Computed values

According to optB88-vdW, a neutral Se vacancy (site 3 of 3) in Mo2SSe3 in P-1 (24-atom cell) has a calculated E$_{gap}$ (HOMO-LUMO) of 0.140 eV. At the TPSS level, the (100) face of naumannite (Ag$_2$Se) (4.5 Å film) (remark: doubtful: it includes the strain energy of another functional's geometry) shows a γ$_{surf}$ of 0.26 J/m^2. According to r²SCAN, V3GeN in Cmcm has a DOS within ~0.4 eV of E$_F$ of 0.727 states/eV per atom. According to PBE, beta-Mn2V2O7 in C2/m has a calculated E$_{gap}$ (HOMO-LUMO) of 0.169 eV. At the TPSS level, a neutral vacant N site in Fe3 N1 in P6$_3$22, #182 (24-atom cell) shows a DOS within ~0.4 eV of E$_F$ of 0.877 states/eV per atom, a spin polarisation of the electronic states near the Fermi level of -42.37 %, a total spin moment per cell of 39.91 Bohr magnetons and a largest on-site spin moment of 2.571 Bohr magnetons. According to HSE06@PBE, the (11-20) surface of ZnCdSe2 in R3m (4.1 Å film) has an electron affinity χ of 3.39 eV. According to PBE, WMo in Imma has a calculated bandgap energy of 0.00 eV. According to HSE06@PBE, a sheet of Pb3SnO4 in Pm (2 layers) (remark: doubtful) has an electron affinity χ of 3.16 eV.